Simulation summary

r2SCAN+rVV10 run on unsupported (001) nanosheet comprising 6 cationic layers of m-HfO₂ (P21/c), O → NH substitution, 2 per 26 Å² on each side (remark: the same calculation in HSE06 missed its lab check; sensitive to the arrangement of H; the k-mesh can miss a band edge) finished: ionization energy from the bulk VBM averaged over both surfaces = 5.83 eV
r2SCAN+rVV10 run on unsupported (1̄11) nanosheet comprising 5 cationic layers of m-ZrO₂ (P21/c), 1 HCl adsorbed on each surface per 44 Å² cell (remark: not checked against measurements; sensitive to the arrangement of H; the k-mesh can miss a band edge) finished: ionisation energy (mean of both faces) = 7.23 eV, mean electron affinity of the two faces = 3.14 eV, theoretical energy band gap (counting any surface states) = 4.09 eV
one-shot HSE06 on r2SCAN+rVV10 orbitals and geometries run on unsupported 6-cation-layer Hf₀.₅Zr₀.₅O₂ (001) slab cleaved from the centrosymmetric orthorhombic Pbcn phase, indexing cell: 5.0 × 5.7 × 5.2 Å, cation order: alternating Hf/Zr planes, adsorbates: none (remark: this method missed its lab check; the k-mesh can miss a band edge) finished: ionization energy from the bulk VBM averaged over both surfaces = 8.25 eV